Simulation summary

crystal & space group & case & theory & surface energy [J/m2] \\
\hline
(110) wolframite-type scandium orthotantalate surface & P2/c & film 11.0 angstroms in thickness & hybrid DFT (HSE06) & 1.52 \\
(100) ordered In$_{0.4}$Al$_{0.6}$P surface & C2 & film 13.3 angstroms in thickness & MACE-MPA-0 (machine-learned potential) & 0.96 \\